When an interstitial ruthenium impurity in amorphous hydrogenated silicon-rich nitride (SiN:H, 13% H) (mean over the most stable site of each cell) is calculated with DD-PBE0 on r2SCAN geometries (remark: not checked against measurements; the glass is a bond-switching model), the (2+/1+) CTL above the VBM is 0.88 eV, the (1+/0) CTL above the VBM is 0.98 eV and the (0/1−) CTL above the VBM is 3.20 eV. When a Nb-for-Ti substitution (Nb(Ti)) in tetragonal BaTiO3 is calculated with HSE06 + a hydrogenic model with r2SCAN's band mass (remark: the perfect host is probably unstable at 0 K; less sure for a partly filled d or f shell; the host's gap is unsure; this method missed its lab check), the (1+/0) CTL above the VBM is 3.37 eV and the (1+/0) CTL below the CBM is 0.00 eV. We ran r2SCAN+rVV10 with HSE06 band edges on a W-for-In substitution (W(In)) in InP (remark: spin-orbit coupling matters here, and is left out; less sure for a partly filled d or f shell) and found that its (1+/0) CTL above the VBM is 1.15 eV and its (1+/0) CTL below the CBM is 0.27 eV. We ran r2SCAN+rVV10+SOC on Bi on S's site in free-standing monolayer 1T-SnS2 (remark: such values missed their lab check) and found that its (1+/0) CTL above the VBM is 0.89 eV, its (1+/0) CTL below the CBM is 1.06 eV, its (+1/0) transition level referenced to vacuum is -6.22 eV, its (0/1−) CTL above the VBM is 1.49 eV, its (0/1−) CTL below the CBM is 0.46 eV and its (0/-1) transition level referenced to vacuum is -5.62 eV. When O_i in amorphous InGaZnO4 with a low mass density of 5.24 g/cm³ (site with a peroxide configuration at q = 0, O–Ga = 1.86 Å and O–In = 2.18 Å on one O, O–Zn = 2.02 Å and O–In = 2.18 Å on the other) is calculated with r²SCAN (remark: a learned potential made the glass; not checked against measurements, and a related check on crystals missed; one site in one model), the (0/2−) CTL above the VBM is 0.61 eV. When a Li interstitial (Li(i)) in α-SnO is calculated with r2SCAN+rVV10 with HSE06 band edges + a hydrogenic model with r2SCAN's band mass (remark: an unsure finite-size correction; a lower state may be missing; this method missed its lab check), the (1+/0) CTL above the VBM is 0.26 eV and the (1+/0) CTL below the CBM is 0.01 eV. We ran HSEsol on a vacancy of Mg in MgO [Fm-3m] (in its lowest form at each charge) (remark: not checked against measurements) and found that its (0/1−) CTL above the VBM is 0.70 eV, its linear pressure coefficient of ε(0/-1) − E_VBM is 4 meV/GPa and its pressure coefficient of E_C − ε(0/-1) is 60 meV/GPa. We ran dielectric-dependent range-separated hybrid r2SCAN on interstitial S inside the layer in free-standing monolayer WS2 (2H) under 4% biaxial tension (remark: the same atoms are lower as another defect; such values missed their lab check) and found that its (1+/0) CTL above the VBM is 0.33 eV, its (1+/0) CTL below the CBM is 1.58 eV and its (+1/0) transition level referenced to vacuum is -5.84 eV. When O_i in a-In-Ga-Zn-O (In:Ga:Zn = 3:2:1) (at a site where it rests at charge 0 as a peroxide ion, with O bonded to In at 2.15 Å, Zn at 2.17 Å, In at 2.55 Å, and O bonded to Ga at 1.88 Å, Zn at 2.19 Å) is calculated with HSE (remark: a learned potential made the glass; not checked against measurements, and a related check on crystals missed; one site in one model), the (0/2−) CTL above the VBM is 1.60 eV. When Zr_Mo with an adjacent Te vacancy in freestanding single-layer 2H-MoTe2 is calculated with HSE (remark: such values missed their lab check), the (1+/0) CTL above the VBM is 0.16 eV, the (1+/0) CTL below the CBM is 1.41 eV, the (+1/0) transition level referenced to vacuum is -5.05 eV, the (0/1−) CTL above the VBM is 0.59 eV, the (0/1−) CTL below the CBM is 0.98 eV and the (0/-1) transition level referenced to vacuum is -4.63 eV. When a Pt-for-Ga substitution (Pt(Ga)) in β-Ga2O3 [C2/m, monoclinic] (Ga site with O coordination number 6 and average bond distance 2.00 Å, supercell moment 1 μB for charge 0, 0 μB for charge -1) is calculated with HISS (remark: this method missed its lab check), the (0/1−) CTL above the VBM is 4.73 eV and the (0/1−) CTL below the CBM is 0.66 eV. We ran rev-vdW-DF2 on an adatom of Zr on free-standing monolayer 1T-ZrS2 (remark: such values missed their lab check) and found that its (2+/1+) CTL above the VBM is 0.40 eV, its (2+/1+) CTL below the CBM is 0.74 eV, its (+2/+1) transition level referenced to vacuum is -6.20 eV, its (1+/0) CTL above the VBM is 0.68 eV, its (1+/0) CTL below the CBM is 0.45 eV and its (+1/0) transition level referenced to vacuum is -5.91 eV.